First-principles data

formula & space group & case & functional & calculated band-gap energy [eV] \\
\hline
PdAuSn8 & C222 & +3.38% shear strain between [001] and [100] & DFT-LDA & 0.00 \\